Compound & Space group & Case & Theory & Result \\
\hline
La2TaPt4Si3 & P-4m2 & on the lattice of Ca2TaPt4Si3 & r²SCAN & elastic modulus C33 257.4 GPa; elastic modulus C44 84.87 GPa; Poisson's ratio (Voigt–Reuss–Hill average) 0.369; longitudinal wave speed cL in a polycrystal 4.684 km/s; transverse acoustic velocity vT in polycrystalline form 2.131 km/s; θD^el 272.9 K \\
trigonal N2Na2Ti & #164 & - & r²SCAN & elastic modulus C33 37.18 GPa; elastic modulus C44 1.29 GPa; Poisson's ratio (Voigt–Reuss–Hill average) 0.302 \\
NiO2 & P63mc & - & DFT-LDA & elastic modulus C33 62.23 GPa; elastic modulus C44 16.83 GPa; Poisson's ratio (Voigt–Reuss–Hill average) 0.261 \\
hexagonal RbSc2Se4Tl & #187 & at the lattice parameters of RbTlSc2S4 & GGA-PBEsol & elastic modulus C33 139.5 GPa; elastic modulus C44 50.38 GPa; Poisson's ratio (Voigt–Reuss–Hill average) 0.294; longitudinal wave speed cL in a polycrystal 4.449 km/s; transverse acoustic velocity vT in polycrystalline form 2.402 km/s; θD^el 281.6 K \\
trigonal F6HfLiRb & #149 & - & GGA-PBEsol & elastic modulus C33 35.81 GPa; elastic modulus C44 12.93 GPa; Poisson's ratio (Voigt–Reuss–Hill average) 0.304; longitudinal wave speed cL in a polycrystal 3.172 km/s; transverse acoustic velocity vT in polycrystalline form 1.683 km/s; θD^el 218.1 K \\
Y2Ni5Si2 & P4/mmm & - & r²SCAN & elastic modulus C33 178.0 GPa; elastic modulus C44 68.88 GPa; Poisson's ratio (Voigt–Reuss–Hill average) 0.328; longitudinal wave speed cL in a polycrystal 5.512 km/s; transverse acoustic velocity vT in polycrystalline form 2.788 km/s; θD^el 381.4 K \\
trigonal BaGeO8V2 & #164 & - & GGA-PBEsol & elastic modulus C33 101.3 GPa; elastic modulus C44 29.95 GPa; Poisson's ratio (Voigt–Reuss–Hill average) 0.305; longitudinal wave speed cL in a polycrystal 5.581 km/s; transverse acoustic velocity vT in polycrystalline form 2.954 km/s; θD^el 399.2 K \\
rhombohedral Al6Sn5 & #167 & - & GGA-PBEsol & elastic modulus C33 121.0 GPa; elastic modulus C44 27.65 GPa; Poisson's ratio (Voigt–Reuss–Hill average) 0.265; longitudinal wave speed cL in a polycrystal 4.573 km/s; transverse acoustic velocity vT in polycrystalline form 2.585 km/s; θD^el 294.0 K \\
TaNb2W4Cr & R-3m & - & r²SCAN & elastic modulus C33 389.4 GPa; elastic modulus C44 116.3 GPa; Poisson's ratio (Voigt–Reuss–Hill average) 0.328; longitudinal wave speed cL in a polycrystal 5.101 km/s; transverse acoustic velocity vT in polycrystalline form 2.583 km/s; θD^el 341.6 K \\
tetragonal Mg2P2Pt5 & #123 & - & GGA-PBEsol & elastic modulus C33 289.1 GPa; elastic modulus C44 66.35 GPa; Poisson's ratio (Voigt–Reuss–Hill average) 0.357; longitudinal wave speed cL in a polycrystal 4.433 km/s; transverse acoustic velocity vT in polycrystalline form 2.090 km/s; θD^el 282.4 K \\
rhombohedral BaBrPSr & #160 & - & GGA-PBEsol & elastic modulus C33 43.94 GPa; elastic modulus C44 18.82 GPa; Poisson's ratio (Voigt–Reuss–Hill average) 0.259; longitudinal wave speed cL in a polycrystal 3.641 km/s; transverse acoustic velocity vT in polycrystalline form 2.076 km/s; θD^el 213.2 K \\
trigonal ClLa2NO & #156 & - & r²SCAN & elastic modulus C33 88.64 GPa; elastic modulus C44 35.08 GPa; Poisson's ratio (Voigt–Reuss–Hill average) 0.299; longitudinal wave speed cL in a polycrystal 4.603 km/s; transverse acoustic velocity vT in polycrystalline form 2.465 km/s; θD^el 296.9 K \\
tetragonal As4Nb2Si4TaW & #107 & - & r²SCAN & elastic modulus C33 343.6 GPa; elastic modulus C44 108.3 GPa; Poisson's ratio (Voigt–Reuss–Hill average) 0.224; longitudinal wave speed cL in a polycrystal 6.220 km/s; transverse acoustic velocity vT in polycrystalline form 3.711 km/s; θD^el 486.0 K \\
rhombohedral Cl6GaY & #148 & at the lattice parameters of BiGaCl6 & HSE & elastic modulus C33 56.70 GPa; elastic modulus C44 26.58 GPa; Poisson's ratio (Voigt–Reuss–Hill average) 0.153; longitudinal wave speed cL in a polycrystal 3.821 km/s; transverse acoustic velocity vT in polycrystalline form 2.445 km/s; θD^el 271.6 K \\
trigonal BaHfO8Sb2 & #164 & - & GGA-PBEsol & elastic modulus C33 91.23 GPa; elastic modulus C44 17.56 GPa; Poisson's ratio (Voigt–Reuss–Hill average) 0.332; longitudinal wave speed cL in a polycrystal 4.179 km/s; transverse acoustic velocity vT in polycrystalline form 2.098 km/s; θD^el 268.8 K \\
RbBiSTe & R3m & - & r²SCAN & elastic modulus C33 52.94 GPa; elastic modulus C44 20.74 GPa; Poisson's ratio (Voigt–Reuss–Hill average) 0.267; longitudinal wave speed cL in a polycrystal 3.207 km/s; transverse acoustic velocity vT in polycrystalline form 1.809 km/s; θD^el 185.4 K \\